First-principles data

formula & symmetry & theory & electrical conductivity per relaxation time σ/τ of the undoped material at 600 K [×10¹⁸ per Ω m s] & electrical conductivity per relaxation time σ/τ of the undoped material at 900 K [×10¹⁸ per Ω m s] \\
\hline
α-mercury(II) iodide & P42/nmc & r²SCAN + spin-orbit coupling & 2.3e-05 & 0.0023 \\